Computed values

Q: What does HSE06 give for Cs$_5$AuCl$_4$ (space group C2/m, no. 12)?
A: The mean distance d$_{avg}$ of the 6 nearest atoms from the Cs site is 3.558 Å.